First-principles data

P substituting for N in Sc2TiSnN [P4/mmm] (1 in 6) was studied in r²SCAN+D3(BJ), where its substitution energy E_sub equals 2.56 eV.
Within TM, Mn on the Sn site in A15 SnTa3 (1/8 substitution) (remark: doubtful: it includes the strain energy of another functional's geometry) is found to have a substitution energy E_sub of 0.92 eV.
Within MACE-MPA-0 (machine-learned potential), Au on the Pd site (site 3 of 4) in tetragonal Pd9Mg2Ca [P4/mmm, tetragonal] (1/18 substitution) is found to have a substitution energy E_sub of -0.38 eV.
Zn substituting for Fe (next to 4 B, 8 Co, 1 Fe and 2 Ni) in Fe3Co4NiB4 [Cmm2] (1 in 9) was studied in PET-OMat-S (machine-learned potential), where its substitution energy E_sub equals 0.79 eV.
Within hybrid DFT (HSE06), Pd substituting for Co in Ir7Co [Fm-3m] (1 in 4) is found to have a substitution energy E_sub of 1.54 eV.
V substituting for Ta in TaAu4 [C2/m] (1 in 6) was studied in AM05 (remark: doubtful: it includes the strain energy of another functional's geometry), where its substitution energy E_sub equals -0.24 eV.
Sr substituting for La in LaTi2O6 [I-42m] (1 in 4) was studied in DFT (PBEsol), where its substitution energy E_sub equals 3.18 eV.
Within PET-MAD-S 1.6 (machine-learned potential), Cu substituting for Ag in La5Ag [P4/mmm] (1 in 4) (remark: doubtful: it relaxed to a cell whose proportions differ from the given one's by over 8%) is found to have a substitution energy E_sub of 0.31 eV.